Computed values

reaction between adsorbed cyclo[C(C(CH₂)(CH₃))CHCHC(CH₃)(O)CHCH] and adsorbed O that yields adsorbed cyclo[C(C(CH)(CH₃))CHCHC(CH₃)(O)CHCH] and OH on Ru(10-11) by harmonic transition-state theory on rev-vdW-DF2 (remark: this method missed its lab check on barriers) -> lg(k_rev/s⁻¹) at 300 °C, site-normalised, unit coverages 3.6
reaction Al(CH3)* → Al* + CH3* on Al/Rh-terminated RhAl(110) precovered with 4.0 Cl per nm², 1.01 nm² cell by harmonic transition-state theory on r2SCAN+rVV10//rev-vdW-DF2 (remark: the same calculation in rev-vdW-DF2 missed its lab check on clean surfaces' barriers; the layer rearranges into a higher form than its reference, and a lower one may exist; an adsorbed state may be short-lived; the barrier may be too high, as the path starts above the reactants' lowest state) -> lg(k_rev/s⁻¹) at 300 °C, site-normalised, unit coverages 10.1
the reaction SiHCl3* → SiHCl2* + Cl* on Co/Si-terminated CoSi(100) precovered with 1.3 iPr-amd per nm², 1.56 nm² cell, iPr-amd: N,N'-diisopropylacetamidinate by harmonic transition-state theory on RPBE//rev-vdW-DF2 (remark: the saddle is mainly another motion than the bond's breaking) -> lg(k_rev/s⁻¹) at 300 °C, site-normalised, unit coverages -2.0
reaction SiH₄* + F* → SiH₃* + HF* on Si-terminated tetragonal MoSi₂(112) precovered with 16.9 F per nm², 1.24 nm² cell by harmonic transition-state theory on optB88-vdW//rev-vdW-DF2 (remark: the same calculation in rev-vdW-DF2 missed its lab check on clean surfaces' barriers; the surface itself rearranges; the layer rearranges into a higher form than its reference, and a lower one may exist; the layer has a lower arrangement that the search missed; the layer rearranges into a lower form than its reference; may include a further rebuilding of the surface; the barrier may be too low, as DFT didn't follow the whole path) -> lg(k_rev/s⁻¹) at 300 °C, site-normalised, unit coverages 0.6
reaction Al(C2H5)(EtCp)* → Al(C2H5)* + (EtCp)* on Al-terminated NiAl(100) by harmonic transition-state theory on optB88-vdW//rev-vdW-DF2 (remark: the same calculation in rev-vdW-DF2 missed its lab check on barriers; no saddle, as the path falls straight to the products) -> lg(k_rev/s⁻¹) at 300 °C, site-normalised, unit coverages 0.6
SiH₃CH₃* → SiH₂CH₃* + H* on TaSi₂(10-12), Si-terminated, 7.9 CH₃ nm⁻² precoverage, 1.53 nm² cell by harmonic transition-state theory on optB88-vdW//rev-vdW-DF2 (remark: the same calculation in rev-vdW-DF2 missed its lab check on clean surfaces' barriers; the surface itself rearranges; the layer rearranges into a higher form than its reference, and a lower one may exist; an adsorbed state may be short-lived; the layer has a lower arrangement that the search missed; counts from the reactant's rearranged layer; the top may be too high, as its layer is in a higher form than the reactant's; only an estimate, as no saddle converged) -> lg(k_rev/s⁻¹) at 300 °C, site-normalised, unit coverages 7.0
the reaction SiI2CH2CHCH2* → CH2CHCH2* + SiI2* on Co/Si-terminated CoSi2(110) by harmonic transition-state theory on r2SCAN+rVV10//rev-vdW-DF2 (remark: the same calculation in rev-vdW-DF2 missed its lab check on barriers; an adsorbate has partly split; no saddle, and the path may rise further) -> lg(k_rev/s⁻¹) at 300 °C, site-normalised, unit coverages 5.9
NH₃* + I* → NH₂* + HI* on the Si-terminated HfSi(210) surface (b < c < a) by harmonic transition-state theory on RPBE//rev-vdW-DF2 -> lg(k_rev/s⁻¹) at 300 °C, site-normalised, unit coverages 13.1
the reaction cyclo[CH(SiH)CHCHCHCH]* → cyclo[CH(Si)CHCHCHCH]* + H* on Ni/Si-terminated NiSi(010) (axes b < a < c) by harmonic transition-state theory on r2SCAN+rVV10//rev-vdW-DF2 (remark: the same calculation in rev-vdW-DF2 missed its lab check on barriers) -> lg(k_rev/s⁻¹) at 300 °C, site-normalised, unit coverages 7.2
the reaction RhCl(CO)2* → Rh(CO)2* + Cl* on Rh(111) by harmonic transition-state theory on RPBE//rev-vdW-DF2 (remark: a ligand is bound by another atom than usual) -> lg(k_rev/s⁻¹) at 300 °C, site-normalised, unit coverages 10.7
reaction Al(CH3)3* → Al(CH3)2* + CH3* on Al-terminated γ-TiAl(110) precovered with 17.5 F per nm², 1.37 nm² cell by harmonic transition-state theory on RPBE//rev-vdW-DF2 (remark: the surface itself rearranges; the layer rearranges into a lower form than its reference; the layer has a lower arrangement that the search missed; the barrier may be too high, as the path starts above the reactants' lowest state; the search may have missed a lower arrangement of the layer; may include a further rebuilding of the surface) -> lg(k_rev/s⁻¹) at 300 °C, site-normalised, unit coverages -7.2
MoO(NH)Cl₃* → MoOCl₃* + NH* on the Mo/N-terminated β-Mo₂N(001) surface by harmonic transition-state theory on RPBE//rev-vdW-DF2 -> lg(k_rev/s⁻¹) at 300 °C, site-normalised, unit coverages 0.8
bond cleavage in Ta(CH₃O)₄(NH₃)* yielding Ta(CH₃O)₄(NH₂)* + H* on ε-TaN(10-11) terminated by N atoms by harmonic transition-state theory on rev-vdW-DF2 (remark: this method missed its lab check on barriers; a bond is so stretched that an adsorbate may be little more than its pieces) -> lg(k_rev/s⁻¹) at 300 °C, site-normalised, unit coverages -4.1
the reaction TiCpCl2* → TiCpCl* + Cl* on Si/Ti-terminated Ti5Si3(0001) by harmonic transition-state theory on optB88-vdW//rev-vdW-DF2 (remark: the same calculation in rev-vdW-DF2 missed its lab check on barriers; the program warned about an electronic state) -> lg(k_rev/s⁻¹) at 300 °C, site-normalised, unit coverages 4.9
PtF₆* + Al* → PtF₅* + AlF* step on the (111) surface of Pt by harmonic transition-state theory on r2SCAN+rVV10//rev-vdW-DF2 (remark: the same calculation in rev-vdW-DF2 missed its lab check on barriers; no saddle was found on the path) -> lg(k_rev/s⁻¹) at 300 °C, site-normalised, unit coverages -16.0
the reaction CH2CC* → CHCC* + H* on Al-terminated D023-ZrAl3(110) by harmonic transition-state theory on r2SCAN+rVV10//rev-vdW-DF2 (remark: the same calculation in rev-vdW-DF2 missed its lab check on barriers; a lower minimum than the products' lies just after the saddle) -> lg(k_rev/s⁻¹) at 300 °C, site-normalised, unit coverages 2.3
the reaction Al(CH3)3* → Al(CH3)2* + CH3* on Al/Ir-terminated IrAl(110) precovered with 2.9 CH2CHCH2 per nm², 1.02 nm² cell by harmonic transition-state theory on optB88-vdW//rev-vdW-DF2 (remark: the same calculation in rev-vdW-DF2 missed its lab check on clean surfaces' barriers; no saddle, as the path falls straight to the products) -> lg(k_rev/s⁻¹) at 300 °C, site-normalised, unit coverages 5.4, log10(reaction probability per collision from the gas) at 300 °C, site blocking by the layer ignored 0.0
surface reaction SiH₂I₂(ad) → SiHI₂(ad) + H(ad) on the Si termination of C54-TiSi₂(111) in the presence of 5.9 preadsorbed I atoms per nm², 1.36 nm² cell by harmonic transition-state theory on optB88-vdW//rev-vdW-DF2 (remark: the same calculation in rev-vdW-DF2 missed its lab check on clean surfaces' barriers; the surface itself rearranges; the layer rearranges into a higher form than its reference, and a lower one may exist; the layer has a lower arrangement that the search missed; only an estimate, as no saddle converged) -> lg(k_rev/s⁻¹) at 300 °C, site-normalised, unit coverages 1.7
dissociation of adsorbed CO into C and O adatoms on Mo(110) with 10.7 preadsorbed F atoms per nm², 1.12 nm² cell by harmonic transition-state theory on rev-vdW-DF2 (remark: this method missed its lab check on clean surfaces' barriers; the layer has a lower arrangement that the search missed) -> lg(k_rev/s⁻¹) at 300 °C, site-normalised, unit coverages -12.0
AlH(CH₃)₂Cl* + Cu* → AlH(CH₃)Cl* + Cu(CH₃)* on θ-CuAl₂(101) with mixed Al/Cu termination by harmonic transition-state theory on optB88-vdW//rev-vdW-DF2 (remark: the same calculation in rev-vdW-DF2 missed its lab check on barriers; the saddle is only one stage's, and another may be higher; the barrier may be far too high, as the path may not begin at the reactant's lowest pose; DFT didn't follow the whole path) -> lg(k_rev/s⁻¹) at 300 °C, site-normalised, unit coverages 7.2
SiHCl₃* → SiHCl₂* + Cl* on Ru/Si-terminated CsCl-type RuSi(110) with 7.2 Cl/nm² preadsorbed, 0.97 nm² cell by harmonic transition-state theory on rev-vdW-DF2 (remark: this method missed its lab check on clean surfaces' barriers; the layer rearranges into a higher form than its reference, and a lower one may exist; an adsorbed state may be short-lived; the surface itself rearranges; DFT didn't follow the whole path) -> lg(k_rev/s⁻¹) at 300 °C, site-normalised, unit coverages 1.5
reaction AlH(CH3)2* → Al(CH3)2* + H* on Al-terminated RuAl(100) precovered with 1.9 dmbd per nm², 1.61 nm² cell, dmbd: 2,3-dimethylbutadiene by harmonic transition-state theory on r2SCAN+rVV10//rev-vdW-DF2 (remark: the same calculation in rev-vdW-DF2 missed its lab check on clean surfaces' barriers; the program warned about an electronic state) -> lg(k_rev/s⁻¹) at 300 °C, site-normalised, unit coverages 4.1
elementary step SiHCl₃* → Cl* + SiHCl₂* on an Si-terminated MnP-type RhSi(011) slab (lattice setting b < a < c) carrying 12.6 preadsorbed Si per nm², 1.58 nm² cell by harmonic transition-state theory on r2SCAN+rVV10//rev-vdW-DF2 (remark: the same calculation in rev-vdW-DF2 missed its lab check on clean surfaces' barriers; the surface itself rearranges; the search may have missed a lower arrangement of the layer; the saddle is mainly another motion than the bond's breaking) -> lg(k_rev/s⁻¹) at 300 °C, site-normalised, unit coverages 0.6
SiHI₂* dissociation into SiI₂* and H* on Si-terminated Mo₃Si(110) with 14.8 preadsorbed N atoms per nm², 1.35 nm² cell by harmonic transition-state theory on r2SCAN+rVV10//rev-vdW-DF2 (remark: the same calculation in rev-vdW-DF2 missed its lab check on clean surfaces' barriers; the surface itself rearranges; the layer rearranges into a lower form than its reference; the layer has a lower arrangement that the search missed; counts from the reactant's rearranged layer; the top may be too high, as its layer is in a higher form than the reactant's; may include a further rebuilding of the surface; the products may have a lower form, or attract) -> lg(k_rev/s⁻¹) at 300 °C, site-normalised, unit coverages 13.1
reaction SiH2SiH2* → 2 SiH2* on Ni-terminated δ-Ni2Si(100) (axes b < a < c) precovered with 13.4 Si per nm², 1.05 nm² cell by harmonic transition-state theory on rev-vdW-DF2 (remark: this method missed its lab check on clean surfaces' barriers; the barrier may be too high, as the path starts above the reactants' lowest state; the saddle has no imaginary mode on a rigid slab) -> lg(k_rev/s⁻¹) at 300 °C, site-normalised, unit coverages 3.8
reaction W(Cp)* → W(cyclo[CCHCHCHCH])* + H* on W(110) by harmonic transition-state theory on r2SCAN+rVV10//rev-vdW-DF2 (remark: the same calculation in rev-vdW-DF2 missed its lab check on barriers; an adsorbate's ring lies on the surface, and has nearly left its metal) -> lg(k_rev/s⁻¹) at 300 °C, site-normalised, unit coverages 2.7
dissociation of adsorbed N₂H₄ into 2 adsorbed NH₂ on Ir(111) at a Cp precoverage of 1.9 nm⁻², 1.61 nm² cell by harmonic transition-state theory on r2SCAN+rVV10//rev-vdW-DF2 (remark: the same calculation in rev-vdW-DF2 missed its lab check on clean surfaces' barriers; the layer rearranges into a lower form than its reference; the layer has a lower arrangement that the search missed) -> lg(k_rev/s⁻¹) at 300 °C, site-normalised, unit coverages 0.4
WBr* → W* + Br* elementary step on the (112) facet of tetragonal WSi₂ (Si termination, 14.5 Si/nm² precoverage), 1.24 nm² cell by harmonic transition-state theory on RPBE//rev-vdW-DF2 (remark: an adsorbed state may be short-lived; the barrier may be too high, as the path starts above the reactants' lowest state; the search may have missed a lower arrangement of the layer) -> lg(k_rev/s⁻¹) at 300 °C, site-normalised, unit coverages 4.4
reaction Co(Me-amd)2* + O* → Co(Me-amd)* + CH3NC(CH3)(O)NCH3* on Co(0001), Me-amd: N,N'-dimethylacetamidinate by harmonic transition-state theory on r2SCAN+rVV10//rev-vdW-DF2 (remark: the same calculation in rev-vdW-DF2 missed its lab check on barriers; the saddle has no imaginary mode on a rigid slab; its magnetic state may differ from rev-vdW-DF2's; the barrier may be too low, as DFT didn't follow the whole path; DFT didn't follow the whole path) -> lg(k_rev/s⁻¹) at 300 °C, site-normalised, unit coverages 12.6
the reaction Ni(NO)* → Ni* + NO* on Al-terminated Ni2Al3(10-11) by harmonic transition-state theory on RPBE//rev-vdW-DF2 -> lg(k_rev/s⁻¹) at 300 °C, site-normalised, unit coverages 2.0
the reaction SiH2I2* → SiHI2* + H* on Si-terminated PtSi(011) (axes b < a < c) precovered with 5.1 F per nm², 1.58 nm² cell by harmonic transition-state theory on rev-vdW-DF2 (remark: this method missed its lab check on clean surfaces' barriers) -> lg(k_rev/s⁻¹) at 300 °C, site-normalised, unit coverages 8.5
Si₂H₆(a) + F(a) → SiH₃SiH₂(a) + HF(a) on Mo₅Si₃(110) (Si-terminated) by harmonic transition-state theory on rev-vdW-DF2 (remark: this method missed its lab check on barriers; an earlier saddle may be higher; a reactant or product has no intact minimum) -> lg(k_rev/s⁻¹) at 300 °C, site-normalised, unit coverages 8.3